Calculated properties

Ge–H bond-breaking reaction between HF and the Ge(GeH3)3–H cluster model of Ge in water, 3 extra explicit H2O, [etchant] = 1 M, direct route, no adduct; LC-ωPBE-D3(BJ)/SMD//B3LYP-D4 (remark: this method missed its lab check); Gibbs energy of the reactant complex relative to the separated reactants (25 °C): 23.2 kJ/mol; Gibbs energy of the transition state relative to the separated reactants (Ge-F forms, Ge-H breaks and H transfer, 25 °C): 150.2 kJ/mol; Gibbs energy of the product complex relative to the separated reactants (25 °C): 28.1 kJ/mol
bare amorphous InGaZnO4, C atom (in C2H5; bonded to 2 H and C, and to In of the surface) of reacted ZnEt2 (split into C2H5Zn (on O) and C2H5 (on In)), coverage 0.86 per nm²; r2SCAN ΔSCF on r2SCAN+rVV10 geometries (remark: its lab check passed, but had no case like this; one small patch, and a learned potential made the glass; other products may be lower); core-level C 1s binding energy (from the vacuum level of the adsorbate-free surface, calibrated to one measured line): 289.81 eV
gaseous PtMe3(OH), name: hydroxotrimethylplatinum; ωB97X-D3(BJ); Hirshfeld charge on the Pt atom: 0.53 e; least positive Hirshfeld charge on one methyl ligand: -0.10 e; most positive Hirshfeld charge on one methyl ligand: -0.01 e; Hirshfeld charge on the hydroxo ligand: -0.32 e
Cl⁻ formation from gaseous InClI2 by electron-induced ion-pair dissociation, leaving InI2⁺; B2GP-PLYP-D3(BJ)//ωB97X-D3(BJ) (remark: not checked against measurements); thermochemical threshold energy at 0 K: 7.35 eV
a-In–Ga–Zn–O with cation ratio In:Ga:Zn = 10:1:1, O atom (neighbours Ga at 1.88 Å (which has 4 O), In at 2.14 Å (5 O), In at 2.19 Å (6 O), In at 2.28 Å (5 O); 2.76 Å from the defect) at interstitial H (charge -1; as H on metal; nearest metals In at 1.8 Å, In at 2.1 Å, In at 2.9 Å, In at 2.9 Å and In at 3.2 Å); LAK on r2SCAN geometries (remark: such values missed their lab check; a learned potential made the glass; usually not the lowest form at this charge); quadrupole coupling C_Q of ¹⁷O: 2.53 MHz; field-gradient asymmetry η: 0.84
gas-phase reaction [InCl2(SH)]2 → 2 InCl2(SH); r2SCAN-D4//PBE0-D3(BJ) (remark: not checked against measurements); dissociation enthalpy at 298 K: 142.8 kJ/mol
Si (space group Fd-3m), positive (interstitial-type) Frank partial with an Ti interstitial, Burgers vector 1/3⟨111⟩, line along ⟨110⟩, fault plane (111), core structure: 5/7 ring, with every atom fourfold, one defect per 15.4 Å of line; r2SCAN meta-GGA; distance from Ti to its nearest atom (in the bulk, charge +1): 2.47 Å; Löwdin charge of Ti (in the bulk, charge +1): 0.51 e; Hirshfeld moment of Ti (in the bulk, charge +1): 1.41 μB
amorphous organosilicate dielectric (SiCOH) averaging 0.67 methyl groups per silicon atom (simulated as Si27C18O45H54), reaction Si-CH3 + H2S → Si-SH + CH4 of one molecule with one Si-CH3 bond, at one 1.84 Å bond picked for a low product, with the attacked Si bonded to 3 O and 1 C, and the leaving C to 3 H and 1 Si at angles of 110°, 111° and 111° to the bond, at the transition state; r2SCAN+rVV10 (remark: the glass is a bond-switching model); Bader charge of the attacked Si: 3.15 e; Bader charge of the leaving C: -0.60 e; Bader charge of the molecule's S: -0.49 e; Bader charge of the transferred H: 0.16 e
4H-SiC, F_C center, C site with quasi-cubic stacking, spin magnetic moments of 1 μB in the 0 charge state and 0 μB in the -1 charge state, with the -1 state in a metastable atomic configuration; HSE06 hybrid DFT (remark: such values missed their lab check); emission width at 0 K (hole capture at charge -1): 0.45 eV
GaN, V_Ga–O_N center, most stable geometry for each charge state; r2SCAN meta-GGA (remark: not checked against measurements); lowest principal value of the elastic dipole (positive if it expands the crystal) (charge -1, Fermi level at the valence band top): -1.6 eV; middle principal value of the elastic dipole (positive if it expands the crystal) (charge -1, Fermi level at the valence band top): 2.5 eV; highest principal value of the elastic dipole (positive if it expands the crystal) (charge -1, Fermi level at the valence band top): 3.6 eV
reaction Mo(PhMe)2(g) + 3 (CH3)3CNH2(g) → Mo(s) + 3 CH3C(CH2)CH3(g) + 3 CH3CN(g) + 4 C2H4(g); optB88-vdW//rev-vdW-DF2 (remark: this method missed its lab check, putting depositions too far uphill); electronic reaction energy: 6.11 eV; reaction free energy with each gas at 1 bar (200 °C): 0.26 eV; reaction free energy with each gas at 1 bar (300 °C): -0.83 eV; reaction free energy with each gas at 1 bar (400 °C): -1.90 eV
Nb4NiSi (space group P4/mcc), r²SCAN geometry; LAK; product ρλ of resistivity and mean free path (constant mean free path, along a): 23.3 ×10⁻¹⁶ Ω m²; product ρλ of resistivity and mean free path (constant mean free path, along c): 11.2 ×10⁻¹⁶ Ω m²; product ρλ of resistivity and mean free path (constant mean free path, from the conductivity's mean over directions): 17.1 ×10⁻¹⁶ Ω m²
gas-phase reaction GeBr → Ge + Br; CCSD(T)//PBE0-D3(BJ); bond dissociation enthalpy at 298 K: 326.5 kJ/mol
copper (100) surface, bare before adsorption, with 7.9 × 10¹⁴ Cl atoms/cm² adsorbed, reaction Cl(g) → Cl(surface), A = 1.01 nm² per surface cell; RPBE//r2SCAN+rVV10 (remark: r2SCAN+rVV10 missed its lab check); mean reaction energy (from zero up to this coverage): -2.83 eV
atomic carbon adsorbed on the aluminum-terminated (100) surface of RuAl, C at its most stable site, 1.4 atoms/nm²; rev-vdW-DF2; largest displacement of a host atom: 0.29 Å; strain energy of the host lattice: 0.80 eV
the reaction SiHN(CH3)2* → SiN(CH3)2* + H* on Si-terminated hexagonal MoSi2(10-11); rev-vdW-DF2; Si-H distance in the transition state (breaking bond): 1.92 Å; magnitude of the transition state's imaginary frequency (rigid slab): 695 cm-1; net Bader charge on the adsorbate in the transition state: -0.72 e; zero-point correction to the forward barrier: -0.10 eV
gas-phase dissociative ionization e⁻ + InEt → In + C2H5⁺ + 2 e⁻; CCSD(T)//ωB97X-D3(BJ) (remark: not checked against measurements); thermochemical threshold energy at 0 K: 10.05 eV
aqueous cleavage of the B-O bond of B(OH)2-OPO(OH)2 (a cluster model of borophosphosilicate glass) by F⁻, associative pathway, 3 additional explicit waters, etchant concentration 1 mol/L; PBE0-D3(BJ)/SMD//B3LYP-D4 (remark: this method missed its lab check); Gibbs energy barrier at 25 °C (largest rise from the reactants or any minimum reached first): 35.0 kJ/mol; log10 of the Eyring rate per bond in s⁻¹ (25 °C, 1 mol/L of etchant): 6.7
the gas-phase dissociation InMe3(CO) → InMe3 + CO; CCSD(T)//ωB97X-D3(BJ) (remark: not checked against measurements); bond dissociation energy at 0 K: 0.18 eV
amorphous Ga-Zn mixed oxide with a molar Ga-to-Zn ratio of 1:2, O atom (bonded to 4 Zn; 2.88 Å from the defect) at an O vacancy holding one H (charge -1; as H on metal; the missing O was bonded to 4 Zn; nearest metals Zn at 1.6 Å, Zn at 1.8 Å, Zn at 1.9 Å, Zn at 2.1 Å and Zn at 2.9 Å); r2SCAN meta-GGA (remark: not checked against measurements; a learned potential made the glass; it may ionize in a larger cell; metals trap two of the electrons, and in HSE06 such forms are almost never as stable as charge +1; without the cell's charged background, about 0.2 eV higher per unit of positive charge; with the core hole its sign may differ); initial-state O 1s binding-energy shift (relative to its element's mean in the defect-free film): 0.02 eV; initial-state O 1s binding-energy shift (relative to the same atom without the defect): 0.16 eV
gaseous MgCp(SMe), name: (cyclopentadienyl)(methanethiolato)magnesium; binary-encounter-Bethe (BEB) theory on Hartree-Fock orbitals with an ωB97M-V threshold (remark: not checked against measurements); electron-impact ionization rate coefficient (Maxwellian electrons, kT = 2 eV): 1.1e-15 m³/s; electron-impact ionization rate coefficient (Maxwellian electrons, kT = 3 eV): 7.1e-15 m³/s; electron-impact ionization rate coefficient (Maxwellian electrons, kT = 5 eV): 3.7e-14 m³/s; electron-impact ionization rate coefficient (Maxwellian electrons, kT = 10 eV): 1.6e-13 m³/s
amorphous In-Ga mixed oxide with a molar In-to-Ga ratio of 1:1, O atom (bonded to 1 In and 2 Ga; 1.70 Å from the defect) at interstitial H (charge -1; as a hydroxyl; nearest metals Ga at 2.5 Å, Ga at 2.5 Å, Ga at 2.5 Å, In at 2.5 Å and Ga at 3.1 Å); LAK on r2SCAN geometries (remark: such values missed their lab check; a learned potential made the glass; metals trap two of the electrons, and in HSE06 such forms are almost never as stable as charge +1; includes a lasting rearrangement of the glass; the sign means little, as η is near 1); quadrupole coupling C_Q of ¹⁷O: 3.47 MHz
bare Ru(0001) surface, reaction HfCl4 → HfCl3* + Cl* at a full inhibitor layer of diethyl sulfide (bound by Et2S → C2H5S* + C2H5*; 2.5 per nm²), less one molecule per cell,, slab cell with a surface area of 1.57 nm²; r2SCAN+rVV10 (remark: not checked against measurements; an unconfirmed saddle); transition-state energy (relative to the separated reactants): -2.67 eV; activation barrier (from the adsorbed state): 0.24 eV; shift of the transition-state energy by the inhibitor (inhibited less uninhibited surface, each at its best site): 0.15 eV
an extra Mo atom in amorphous HfSiO4, charge 0, mean over cells' lowest sites; DD-PBE0 on r2SCAN geometries (remark: not checked against measurements; a learned potential made the glass; charge or spin leaves the guest in some cells); solution energy (against a free Mo atom): -1.47 eV
non-crystalline SiO2 with 4.1 surface OH groups per square nanometer, trimethylaluminium adsorbed, slab cell with a surface area of 1.45 nm²; transition-state theory on rev-vdW-DF2//r2SCAN+rVV10 (remark: not checked against measurements; one patch of a glass that a learned potential made; the slab has a lower form); Arrhenius activation energy of molecular desorption (250 °C): 0.85 eV; log10 of the rate constant of molecular desorption in s⁻¹ (150 °C): 8.0; log10 of the rate constant of molecular desorption in s⁻¹ (250 °C): 10.0; log10 of the rate constant of molecular desorption in s⁻¹ (350 °C): 11.3; log10 of the rate constant of molecular desorption in s⁻¹ (450 °C): 12.2
clean Si(001)-2×1, reaction H2O(g) → OH* + H* (dissociative adsorption; OH goes to the Si atom and H to the Ge atom) at the two atoms of one dimer (bare Si and bare Ge), 2.36 nm² cell; HSE06-D3(BJ)//r2SCAN+rVV10 (remark: not checked against measurements); adsorption energy before reaction (negative if bound): -0.88 eV; reaction energy (from the separated reactants to the product): -2.11 eV
ZnO, H_i–Na_Zn center, net charge 0 e; r2SCAN meta-GGA; Bader charge of O (one atom 0.6 Å from the defect's centre): -1.31 e; Bader charge of Zn (mean over 3 atoms 2.3 Å from the defect's centre): 1.26 e; Bader charge of O (mean over 3 atoms 3.2 Å from the defect's centre): -1.29 e; Bader charge of O (mean over 2 atoms 3.3 Å from the defect's centre): -1.27 e; Bader charge of O (mean over 2 atoms 3.4 Å from the defect's centre): -1.28 e; Bader charge of Zn (mean over 3 atoms 4.0 Å from the defect's centre): 1.27 e
gaseous TaCl4(NHtBu), name: (tert-butylamido)tetrachlorotantalum; binary-encounter-Bethe (BEB) theory on Hartree-Fock orbitals with an ωB97M-V threshold (remark: not checked against measurements; Hartree-Fock's electronic state may differ from DFT's); peak total electron-impact ionization cross section: 27.5 Å²; electron energy at the peak of the ionization cross section: 75 eV
fluorite CoSi2 Σ11 (113)[1-10] STGB containing Co substituted for Si, segregant areal density 2.13 nm^-2; r2SCAN + Landauer transport (remark: this method missed its lab check on pure metals' clean boundaries; what a magnetic solute adds depends strongly on the functional; the functionals differ on the solute's moment; may not be converged); specific resistance added to the clean boundary's: -0.45 fΩ m²; specific resistance: 1.54 fΩ m²; mean electron reflection probability: 55.2 %; Landauer conductance per area: 0.3593 ×10¹⁵ S/m²
clean AlAs(110) surface, reaction In (adatom) + Al (top layer) → In (top layer) + Al (adatom) (incorporation of an adatom), lateral cell area of 1.36 nm²; r2SCAN+rVV10; mean length of the In atom's bonds to the host (as an adatom): 3.06 Å; mean length of the In atom's bonds to the host (in the top layer): 2.60 Å
threefold-coordinated Si with back bonds to one Ge, one O and one Si near the interface of HfO2/SiO2 on Si-strained Si0.75Ge0.25(001), 0.6 Å into the Si0.75Ge0.25 from interface 1, the upper (001) face of Si0.75Ge0.25 against SiO2, total charge 0, reaction: Si-H + HF → Si-F + H2; r2SCAN+rVV10 (remark: one path at one site in one model; not checked against measurements); forward barrier: 0.76 eV; reverse barrier: 2.36 eV; reaction energy (final less initial state): -1.61 eV
NH3 adsorbed on Rh(111) with an O precoverage of 9.9 nm⁻², lateral cell area: 1.01 nm²; RPBE//rev-vdW-DF2 (remark: the same calculation in rev-vdW-DF2 missed its lab check on clean surfaces; the layer rearranges into a higher form than its reference, and a lower one may exist; the search may have missed a lower arrangement of the layer); adsorption energy (negative if bound): -0.54 eV; change in adsorption energy from the clean surface (positive if weaker): 0.05 eV